PBE+U predicts that SrMnSi2O6 in C2/c has a maximum atom-resolved spin moment of 4.640 μ_B.